Calculated properties

Calculations on NaCaAs in P4/nmm with r2SCAN+rVV10 yield a highest vibration at Γ, without the longitudinal shift of 244 cm⁻¹.